## Mg5Pd2In4 (Pbam)
r²SCAN results
volume: 20.2 Å³ per atom

## HoPdGa (Pnma)
r²SCAN results
spin polarisation of the current, negative for the minority spin: 0.00 %
lowest plasma frequency of any direction: 3.22 eV
highest plasma frequency of any direction: 4.38 eV
resistivity times mean free path: 15.4 10⁻¹⁶ Ω m²
resistivity times mean free path, along the best axis: 12.6 10⁻¹⁶ Ω m²
resistivity times mean free path, along the worst axis: 24.0 10⁻¹⁶ Ω m²

## MgB2O4 (C2/c)
r2SCAN, harmonic results
lowest optical phonon at Γ (negative if imaginary) by r2SCAN: 231 cm⁻¹
highest phonon at Γ without the LO shift by r2SCAN: 1144 cm⁻¹
lowest phonon among the waves that double the cell (negative if imaginary) by r2SCAN: 95 cm⁻¹
most imaginary phonon (negative, or 0 if there is none) by r2SCAN: 0 cm⁻¹
top of the phonon spectrum by r2SCAN: 1284 cm⁻¹
mean phonon frequency by r2SCAN: 625 cm⁻¹

## HgZrS2 (P-1)
rev-vdW-DF2 results
formation energy: -1.21 eV per atom

## OsAl3 (P4_2/mnm)
HSE results
lattice thermal conductivity along a at 300 K by the Boltzmann equation in HSE06: 12.25 W/(m K)
lattice thermal conductivity along b at 300 K by the Boltzmann equation in HSE06: 12.25 W/(m K)
lattice thermal conductivity along c at 300 K by the Boltzmann equation in HSE06: 9.35 W/(m K)
free path beyond which half of the heat is carried at 300 K by the Boltzmann equation in HSE06: 89.1 nm
mean lattice thermal conductivity with one isotope of each element at 300 K by the Boltzmann equation in HSE06: 11.36 W/(m K)
share of the heat-carrying phonons' scattering that is by four-phonon collisions at 300 K by the Boltzmann equation in HSE06: 3.2 %

## TiGeO4 (Cmmm)
r2SCAN+rVV10 results
formation energy: -2.63 eV per atom

## Ca2ZnAsN (P2_1/m)
HSE06+D3 results
volume: 18.6 Å³ per atom

## CaPtCd (Pnma)
Ziman's formula (on r2SCAN's electron-phonon coupling, with PBEsol's spin-orbit correction) results
rise of the phonon-limited resistivity with temperature at 300 K in r2SCAN, with any correction for spin-orbit coupling: 0.348 % per K